{"compound": "Fe2PtPd", "space_group": "P4/mmm", "method": "EAM (force field)", "elastic stiffness coefficient c44 [GPa]": 91.03, "Poisson's ratio from the Hill-averaged bulk and shear moduli": 0.370, "polycrystalline longitudinal sound velocity [km s⁻¹]": 4.504, "transverse wave speed cT in a polycrystalline solid [km s⁻¹]": 2.049, "θD from elastic constants [K]": 292.5}
{"compound": "HgMg3S3Se", "space_group": "P3m1", "method": "MACE-MPA-0 (machine-learned potential)", "elastic stiffness coefficient c44 [GPa]": 15.03, "Poisson's ratio from the Hill-averaged bulk and shear moduli": 0.352, "polycrystalline longitudinal sound velocity [km s⁻¹]": 4.467, "transverse wave speed cT in a polycrystalline solid [km s⁻¹]": 2.133, "θD from elastic constants [K]": 243.5}
{"compound": "rock salt VC", "observed": "Poisson's ratio 0.22 (298 K)", "method": "LDA", "elastic stiffness coefficient c44 [GPa]": 214.4, "Poisson's ratio from the Hill-averaged bulk and shear moduli": 0.216, "polycrystalline longitudinal sound velocity [km s⁻¹]": 10.53, "transverse wave speed cT in a polycrystalline solid [km s⁻¹]": 6.340, "θD from elastic constants [K]": 1021}
{"compound": "intermetallic Pd2PtNi5", "space_group": "No. 123", "method": "SevenNet-l3i5 (machine-learned potential)", "elastic stiffness coefficient c44 [GPa]": 91.42, "Poisson's ratio from the Hill-averaged bulk and shear moduli": 0.350, "polycrystalline longitudinal sound velocity [km s⁻¹]": 4.868, "transverse wave speed cT in a polycrystalline solid [km s⁻¹]": 2.338, "θD from elastic constants [K]": 334.2}
{"compound": "tin silicide (SnSi7)", "space_group": "No. 115", "system": "in the GeSi7 lattice", "method": "PET-OMat-S (machine-learned potential)", "elastic stiffness coefficient c44 [GPa]": 59.66, "Poisson's ratio from the Hill-averaged bulk and shear moduli": 0.288, "polycrystalline longitudinal sound velocity [km s⁻¹]": 7.240, "transverse wave speed cT in a polycrystalline solid [km s⁻¹]": 3.952, "θD from elastic constants [K]": 477.4}
{"compound": "intermetallic Y2RhZn", "space_group": "No. 123", "method": "PBE", "elastic stiffness coefficient c44 [GPa]": 31.21, "Poisson's ratio from the Hill-averaged bulk and shear moduli": 0.331, "polycrystalline longitudinal sound velocity [km s⁻¹]": 4.223, "transverse wave speed cT in a polycrystalline solid [km s⁻¹]": 2.125, "θD from elastic constants [K]": 255.0}
{"compound": "barium titanium niobium oxide (Ba2TiNbO6)", "space_group": "No. 164", "method": "SevenNet-0 (machine-learned potential)", "elastic stiffness coefficient c44 [GPa]": 1.03}
{"compound": "calcium silver arsenide (CaAgAs)", "space_group": "No. 194", "method": "PBEsol", "elastic stiffness coefficient c44 [GPa]": 28.59}